DFT results

compound	symmetry	functional	calculated lowest direct bandgap including spin-orbit interaction [eV]
Ac2TiN3H	Immm	DFT-r2SCAN	0.24
monoclinic K2MgI2Br2	C2/m, No. 12	r2SCAN+rVV10	4.07
monoclinic Li4GaTaO6	C2, No. 5	DFT-r2SCAN	4.77
Mg6Bi3Sb	Cmc21	r2SCAN+rVV10	0.39
BiTa(P2O7)2	P21/c	DFT-r2SCAN	3.64
tetragonal Cs4KAu5	P4/mmm, No. 123	DFT-r2SCAN	1.16
CsLi2TlCl6	Cm	r2SCAN+rVV10	2.60
orthorhombic RbPdPaS3	Cmcm, No. 63	r2SCAN+rVV10	0.73
Rb3KAu2Bi2	Pm	r2SCAN+rVV10	1.24
Cs5AgI4	I4/mmm	r2SCAN+rVV10	1.88
tetragonal Ba4SnAs4	P4_2/nmc, No. 137	r2SCAN+rVV10	0.45
rhombohedral SrPtF6	R-3, No. 148	DFT-r2SCAN	3.08